First-principles data

Q: What does PBE0-D3(BJ)//ωB97X-D3(BJ) give for the gas-phase dissociation Mo(EtCp)(CO)(NO) → Mo(EtCp)(NO) + CO (remark: not checked against measurements; the double hybrid and the other functionals disagree; a ground state's spin is unsure)?
A: The bond dissociation energy at 0 K is 2.18 eV.

Task: estimate the B2GP-PLYP-D3(BJ)//ωB97X-D3(BJ) result for SiF3 → SiF2 + F (gas phase) (remark: not checked against measurements).
Answer: bond dissociation energy at 0 K 4.51 eV

Q: What does PBE0-D3(BJ)//ωB97X-D3(BJ) give for the gas-phase dissociation 1,3,5-C6H3F3 → C6H3F2 (SMILES Fc1c[c]cc(F)c1) + F (parent molecule: 1,3,5-trifluorobenzene) (remark: not checked against measurements)?
A: The bond dissociation energy at 0 K is 5.34 eV.

Task: estimate the CCSD(T)//ωB97X-D3(BJ) result for the reaction HfCl2(NH2)2(g) → HfCl2(NH2)(g) + NH2(g) (remark: not checked against measurements).
Answer: bond dissociation energy at 0 K 4.58 eV

Q: What does r2SCAN-D4//ωB97X-D3(BJ) give for the gas-phase dissociation SiMeI2 → SiI2 + CH3 (remark: not checked against measurements)?
A: The bond dissociation energy at 0 K is 2.16 eV.

Task: estimate the r2SCAN-D4//ωB97X-D3(BJ) result for the gas-phase dissociation Zn(EtCp) → Zn + EtCp (remark: not checked against measurements).
Answer: bond dissociation energy at 0 K 0.66 eV

Task: estimate the r2SCAN-D4//ωB97X-D3(BJ) result for the gas-phase dissociation ZrCl3(OEt) → ZrCl3 + OEt (remark: not checked against measurements; a structure keeps a stray imaginary mode).
Answer: bond dissociation energy at 0 K 4.83 eV

Task: estimate the B2GP-PLYP-D3(BJ)//ωB97X-D3(BJ) result for the gas-phase dissociation RhMe(CO)2 → Rh(CO)2 + CH3 (remark: not checked against measurements).
Answer: bond dissociation energy at 0 K 2.28 eV

Q: What does r2SCAN-D4//ωB97X-D3(BJ) give for the gas-phase dissociation IrCp(CO)(PF3) → IrCp(CO) + PF3 (remark: not checked against measurements; a ground state's spin is unsure)?
A: The bond dissociation energy at 0 K is 3.00 eV.

Task: estimate the B2GP-PLYP-D3(BJ)//ωB97X-D3(BJ) result for the gas-phase dissociation Me2C=CH2 → CH3C(CH2)2 + H (parent molecule: isobutene) (remark: not checked against measurements).
Answer: bond dissociation energy at 0 K 3.71 eV

Q: What does r2SCAN-D4//ωB97X-D3(BJ) give for the gas-phase dissociation HMe-amd → CH3NHC(CH3)NCH2 + H (parent molecule: N,N'-dimethylacetamidine) (remark: not checked against measurements)?
A: The bond dissociation energy at 0 K is 3.41 eV.

Task: estimate the r2SCAN-D4//ωB97X-D3(BJ) result for the reaction Mo(CO)2(NH3)(g) → Mo(CO)(NH3)(g) + CO(g) (remark: not checked against measurements; a ground state's spin is unsure).
Answer: bond dissociation energy at 0 K 2.08 eV

Q: What does B2GP-PLYP-D3(BJ)//ωB97X-D3(BJ) give for the gas-phase dissociation TaF3(NH2) → TaF2(NH2) + F (remark: not checked against measurements)?
A: The bond dissociation energy at 0 K is 5.75 eV.

Task: estimate the PBE0-D3(BJ)//ωB97X-D3(BJ) result for WSF2 → WF2 + S (gas phase) (remark: not checked against measurements; a ground state's spin is unsure).
Answer: bond dissociation energy at 0 K 5.42 eV

Q: What does B2GP-PLYP-D3(BJ)//ωB97X-D3(BJ) give for the reaction (CF3)2CHOH(g) → CF3CHCF3(g) + OH(g) (parent molecule: hexafluoroisopropanol) (remark: not checked against measurements)?
A: The bond dissociation energy at 0 K is 3.96 eV.

Q: What does r2SCAN-D4//ωB97X-D3(BJ) give for the gas-phase dissociation B(OEt)2 → B(OEt) + OEt (remark: not checked against measurements; a structure keeps a stray imaginary mode)?
A: The bond dissociation energy at 0 K is 3.73 eV.